Computed values

Calculations on a substitutional manganese impurity at the boron site in c-boron nitride (charge +2, spin 1, about Td symmetry, nucleus: B with 4 N at 1.54 to 1.58 Å, 2.63 Å from the atom with the most spin, mean of 12 alike) with r2SCAN on HSE06 geometries (remark: in a test radical the isotropic part was over 25% off the all-electron value) yield an isotropic component of the boron-11 hyperfine interaction of 7.71 MHz and an axial part b of the boron-11 hyperfine tensor (where A∥ = a + 2b) of 1.76 MHz.